Calculated properties

bare anatase TiO2(101), surface Ti atom (bonded to 5 O, and to O of the adsorbate; 0.9 Å below the adsorbate-free surface's top heavy atom; one of 2 alike) beside intact adsorbed acetylacetone (enol), coverage 0.86 per nm² | r2SCAN ΔSCF on r2SCAN+rVV10 geometries (remark: less sure, as electrons probably drifted into a level that the hole pulls down; less sure for a transition metal in a compound) | XPS chemical shift of Ti 2p3/2 from the substrate component -0.13 eV | screening component of the substrate-referenced titanium 2p3/2 binding-energy shift 0.23 eV